Simulation summary

We ran GGA-PBEsol on FePtCu (space group No. 44) and found that its bulk modulus B is 211 GPa.

When MoNi₂Si₃ (space group No. 160) is calculated with PET-OMat-S (machine-learned potential), the bulk modulus B is 162 GPa.

We ran GGA-PBEsol on Ni₅PdAgBi (space group No. 38) and found that its bulk modulus B is 172 GPa.

When Sr4CaCdN2Bi2 (space group P4/mmm) is calculated with GGA-PBEsol, the bulk modulus B is 53 GPa.

When MgZrCo₂ (space group No. 225) is calculated with GGA-PBEsol, the bulk modulus B is 145 GPa.

When B5P2AsSb2 (space group P1) is calculated with PET-MAD-S 1.6 (machine-learned potential), the bulk modulus B is 136 GPa.

When Ga₂Al₃N₄P (space group No. 119) is calculated with SevenNet-l3i5 (machine-learned potential) (remark: doubtful: it relaxed to a cell whose proportions differ from the given one's by over 8%), the bulk modulus B is 144 GPa.

We ran GGA-PBEsol on Na5Cl4Br (space group C2/m) and found that its bulk modulus B is 25 GPa.

We ran PET-OMAD-S (machine-learned potential) on Y₈Al (space group No. 139) and found that its bulk modulus B is 41 GPa.

We ran EAM (force field) on NiAu5Cu6 (space group Cmmm) and found that its bulk modulus B is 119 GPa.

When MgCdZn2S4 (space group I-42m) is calculated with GGA-PBEsol, the bulk modulus B is 68 GPa.

When Fe₂Pt₂Ni₃ (space group No. 139) is calculated with PET-OMat-S (machine-learned potential), the bulk modulus B is 178 GPa.